Simulation summary

| compound | symmetry | case | functional | remark | result |
|---|---|---|---|---|---|
| MgCdSSe | P6₃mc | - | DFT (LDA) | - | enthalpy of formation -1.0 eV atom⁻¹ |
| MgGe₂Zn₂O₅ | R3m | - | DFT-r2SCAN | - | direction-averaged hole mass mh (harmonic mean) 0.738 m_0 |
| SrPdH₆ | R3̄m | - | PBEsol+SOC | without LO-TO splitting | top zone-centre optical mode 1972 cm^-1 |
| HgB2C8N8 | P-3m1 | - | r²SCAN+D3(BJ)-ATM | - | volume 17 Å³ per atom |
| Ba₃GeO₅ | P4̄3m | - | DFT-PBEsol | - | Hill-averaged Poisson ratio 0.359; polycrystalline longitudinal elastic wave velocity vl 4.455 km s⁻¹; speed of sound (shear waves, polycrystal) 2.090 km s⁻¹; elastic-constant Debye temperature TD 263.6 K |
| Au₂CdGeSe₂S₂ | P1 | - | PBEsol+U | - | direction-averaged hole mass mh (harmonic mean) 0.685 m_0 |
| ScGaAl₂N₄ | Cmmm | P = 16 GPa | r²SCAN+rVV10 | - | volume 9 Å³ per atom |
| LaSc₃GaN₅ | R3m | - | DFT-r2SCAN | - | average electron effective mass 0.37 m_0 |
| VInSbF₆ | P3 | -1% equibiaxial strain in (0001) | HSE12s | - | calculated band gap 3.0 eV |
| MgZn3O4 | P-4m2 | - | DFT-r2SCAN | - | static εr 8 |
| MgLu₂SnO₆ | R3̄ | - | DFT (LDA) | - | elastic modulus C33 174.2 GPa; elastic modulus C44 63.11 GPa; Hill-averaged Poisson ratio 0.271; polycrystalline longitudinal elastic wave velocity vl 5.197 km s⁻¹; speed of sound (shear waves, polycrystal) 2.911 km s⁻¹; elastic-constant Debye temperature TD 421.0 K |
| Mo4WRu3 | P4/mmm | - | MACE-MPA-0 (machine-learned potential) | - | enthalpy of formation 0.2 eV atom⁻¹ |
| Ta₃MoSnP₃ | Amm2 | keeping the Ta₃MoAsP₃ lattice | DFT-HSE06 | - | calculated band gap 0.0 eV |
| Mg₄LaAg | P4/mmm | keeping the Mg₄ScAg lattice | SCAN | - | electronic density of states near the Fermi level (within about 0.2 eV) 0.513 states/eV per atom |
| SnGeSe4 | C2 | - | rMS-RPBEl | doubtful: it relaxed to a cell whose proportions differ from the given one's by over 8% | volume 34 Å³ per atom |
| Rb₂KTeH | P4/mmm | +1% strain applied along the [100] axis | DFT-PBEsol | - | static εr 14 |
| Mg₂Y₃Al | P3̄m1 | - | r²SCAN-L | - | volume 25 Å³ per atom |
| SbAsN₆ | R3 | - | DFT-HSE06 | - | volume 12 Å³ per atom |
| CsKOsO4 | I-4 | on the lattice of CsRbOsO4 | DFT-HSE06 | - | calculated minimum direct band gap 2.709 eV |
| CdHg₃Te₄ | I4̄2m | - | MS2 | - | calculated band gap 0.0 eV |
| Pt₂Al₃ | I4/mmm | - | DFT-PBEsol | - | ρ0λ along c 55.20 10⁻¹⁶ Ω m² |
| KBa₂BiO | P4/mmm | - | DFT-PBEsol | - | lowest zone-centre optic mode frequency (negative when imaginary) 32.95 cm^-1 |
| CsSrH₂F | P4/mmm | +3% equibiaxial strain in (001) | MN15 | - | calculated band gap 5.2 eV |
| SiGe | R3̄m | +2% equibiaxial strain in (112̄0) | DFT-r2SCAN | - | calculated minimum direct band gap 0.848 eV |
| Cu₅Ge | Cmmm | - | DFT-HSE06 | - | lowest zone-centre optic mode frequency (negative when imaginary) 125.1 cm^-1 |
| NaRuF₆ | R3̄ | - | SevenNet-l3i5 (machine-learned potential) | doubtful: it relaxed to a cell whose proportions differ from the given one's by over 8% | lowest zone-centre optic mode frequency (negative when imaginary) 41.10 cm^-1 |
| In4SeS3 | Pm | - | HSE06+D3(BJ) | - | incompressibility 35 GPa |
| MgHg2SSe2 | P3m1 | - | PET-OMat-S (machine-learned potential) | - | enthalpy of formation -0.4 eV atom⁻¹ |
| Zr₄ZnSn | I422 | - | PET-OMat-S (machine-learned potential) | - | enthalpy of formation -0.3 eV atom⁻¹ |
| CdHg₃Zn₂S₆ | P3m1 | - | DFT-r2SCAN | doubtful | lattice contribution to the c-axis thermal conductivity at 300 K 0.580 W/mK |
| Cd₄PbS₄Se | R3m | - | DFT-PBEsol | - | direction-averaged hole mass mh (harmonic mean) 0.821 m_0 |
| AlB₄N₅ | R3m | +0.5% equibiaxial strain in (0001) | GFN1-xTB (tight binding) | - | strain energy 0.751 meV/atom; average in-plane normal stress (+ tensile, − compressive) 3.438 GPa |